Calculated properties

Formula  Case  Theory  Remark  ¹⁷O NMR quadrupolar coupling parameter C_Q [MHz]
a-InGaZnO₄ obtained at a quenching rate of 270 K ps⁻¹  O atom (bonded to 3 In and 1 Ga; 3.34 Å from the defect) at an O vacancy holding one H (charge +1; as H on metal; the missing O was bonded to 2 In and 1 Ga; nearest metals Ga at 1.9 Å, In at 2.3 Å, In at 2.6 Å, Zn at 2.8 Å and In at 3.1 Å)  HSE06 on r2SCAN geometries  such values missed their lab check; a learned potential made the glass  1.98